Crystal & Symmetry & System & Functional & Remark & Result \\
\hline
cubic SrTiO3 & Pm-3m & Si substituting for O, 1 in 24 & BEEF-vdW & doubtful: the moment doesn't fit the electron count, so bands are partly filled on this k-mesh & net spin moment of the cell 2.233 μB; largest spin moment on one atom 0.485 μB \\
orthorhombic WNbTa$_4$P$_6$ & Imm2 & neutral Nb-on-Ta antisite (site 2 of 4), 36-site supercell & r2SCAN+D3(BJ) & - & density of states within about 0.4 eV of the Fermi level 0.225 states/eV per atom \\
tetragonal LaAgMoWO$_8$ & I$\bar{4}$, no. 82 & - & r2SCAN meta-GGA & - & mean electron effective mass 2.05 electron masses \\
InVO$_4$-V & - & Hg dopant on an In site (Hg$_\text{In}$), 1 in 4 & r2SCAN meta-GGA & - & computed widest gap near the Fermi level 1.446 eV; computed gap between filled and empty levels 0.000 eV \\
orthorhombic Pt$_3$Au & Pmmm, no. 47 & neutral Pt monovacancy (V$_\text{Pt}$) (next to 4 Au and 8 Pt), 32-atom cell & r2SCAN meta-GGA & - & mean outward shift of the defect site's first shell of neighbours -0.054 Å; largest shift of a host atom 0.102 Å \\
(100) orthorhombic Zn$_2$GaNO$_2$ surface & Cmc2$_1$, no. 36 & 4.8 Å film & r2SCAN+D4 & - & ionization potential 5.54 eV \\
tetragonal Zr$_4$CoPd & P4/mcc, no. 124 & - & DFT-LDA & - & density of states within about 0.4 eV of the Fermi level 1.172 states/eV per atom \\
tetragonal Sc$_4$TiN$_4$ & I4/m, no. 87 & - & OFR2 & - & density of states within about 0.2 eV of the Fermi level 0.411 states/eV per atom \\
orthorhombic ZrCoZn$_4$ & Pmma, no. 51 & Cu dopant on a Co site (Cu$_\text{Co}$), 12.5% Cu & r2SCAN meta-GGA & - & lattice constant a 6.725 Å; lattice constant b 4.061 Å; lattice constant c 6.529 Å; mean distance from the doped site to its 7 nearest neighbours 2.453 Å; change in volume per atom 0.312 % \\
MgLaSc2Pd4 & R-3m & Ti substituting for Sc, 1 in 8 & HISS & - & density of states within about 0.4 eV of the Fermi level 0.539 states/eV per atom \\
4H-NbSe$_2$ & P$\bar{6}$m2, no. 187 & Cd dopant on a Nb site (Cd$_\text{Nb}$) (site 3 of 3), 1 in 12 & r2SCAN meta-GGA & doubtful: it includes the strain energy of another functional's geometry & substitution energy 3.23 eV \\
Heusler FeCo$_2$Ga & - & Na dopant on a Fe site (Na$_\text{Fe}$), 1 in 8 & DFT (PBEsol) & - & net spin moment of the cell 33.42 μB; largest spin moment on one atom 2.762 μB \\
(10$\bar{1}$0) trigonal Hf$_2$NbC$_3$ surface & P$\bar{3}$m1, no. 164 & 5.6 Å film & HSE06 hybrid DFT & doubtful: the average over energy may be far from the value at the Fermi level itself, and can even change the other way & density of states within about 0.2 eV of the Fermi level 0.239 states/eV per atom \\
(100) orthorhombic TaFeSi surface & Pnma, no. 62 & 12.2 Å film & DFT-LDA & doubtful: the result may owe much to the strain of another method's geometry & net magnetic moment 0.15 μB per atom \\
orthorhombic La$_2$Rh$_4$NiAs$_3$ & C222, no. 21 & Ru dopant on a Rh site (Ru$_\text{Rh}$) (site 2 of 3), 1 in 12 & r2SCAN meta-GGA & - & lattice constant a 5.989 Å; lattice constant b 5.998 Å; lattice constant c 10.06 Å; mean distance from the doped site to its 4 nearest neighbours 2.489 Å; change in volume per atom -0.126 % \\
tetragonal Ti$_4$VN$_4$ & I4/m, no. 87 & Nb dopant on a vanadium site (Nb$_\text{V}$), 1 in 4 & HSE06 hybrid DFT & doubtful: it includes the strain energy of another functional's geometry & substitution energy 0.16 eV \\
trigonal SbTeCl & P3m1, no. 156 & - & r2SCAN+D3(BJ) & - & lattice constant a 4.150 Å; lattice constant c 6.276 Å; density 5.052 g/cm³; mean distance to the nearest neighbour 2.933 Å; mean spacing of the layers 6.276 Å \\
(100) triclinic Zn$_3$Sb$_2$ surface & P$\bar{1}$, no. 2 & 4.2 Å film & PET-OMat-S (machine-learned potential) & - & surface energy 0.24 J/m² \\
hexagonal YAgAl & P$\bar{6}$m2, no. 187 & - & OFR2 & - & density of states within about 0.2 eV of the Fermi level 0.482 states/eV per atom \\
ScSbSe3 & P21/m & - & DFT-LDA & doubtful: it includes the strain energy of another functional's geometry & formation energy -0.96 eV per atom \\
Sn5S6 & C2/m & (010) surface, 11.2 Å film & SOGGA & doubtful: it includes the strain energy of another functional's geometry & surface energy 0.45 J/m² \\
monoclinic Zr$_6$NiSi$_5$ & C2/m, no. 12 & close pair & HSE06 hybrid DFT & doubtful: it includes the strain energy of another functional's geometry & interaction energy of the pair (negative for attraction) 1.298 eV \\
CdBr2 & - & sheet & SG4 & - & ionization potential 7.05 eV \\
tetragonal YHfIr$_2$ & P4/mmm, no. 123 & Na dopant on a Hf site (Na$_\text{Hf}$), 1 in 8 & DFT (PBEsol) & - & density of states within about 0.4 eV of the Fermi level 0.463 states/eV per atom \\
CdSn4Te5 & I4/mmm & (001) surface, 15.5 Å film & PET-OMat-S (machine-learned potential) & - & surface energy 0.14 J/m² \\
orthorhombic Ta$_5$Nb$_4$ & Fmmm, no. 69 & - & r2SCAN meta-GGA & - & density of states within about 0.4 eV of the Fermi level 1.291 states/eV per atom \\
trigonal Pt$_2$SeS$_3$ & P$\bar{3}$m1, no. 164 & - & r2SCAN+D3(BJ) & - & volume 19.2 Å³ per atom \\
(110) monoclinic PdAg$_2$F$_5$ surface & C2/c, no. 15 & 9.6 Å film & GAM & - & electron affinity 5.56 eV \\
ZrCr6Ge6 & P6/mmm & neutral C interstitial, 39-atom cell, from the pure elements & r2SCAN meta-GGA & - & formation energy 2.60 eV \\
tetragonal MgCuP & P4/nmm, no. 129 & - & WC & - & bulk modulus 99 GPa \\
monoclinic BaCuCrTeS$_2$ & P2$_1$/m, no. 11 & - & HSE06 hybrid DFT & doubtful & mean electron effective mass 0.57 electron masses \\
VTe$_4$ & - & Sn dopant on a vanadium site (Sn$_\text{V}$) in a sheet, 1 in 4 & PBEsol+DMFT & - & largest lasting moment of a d shell in the paramagnet 1.890 μB; largest instantaneous moment of a d shell 2.507 μB \\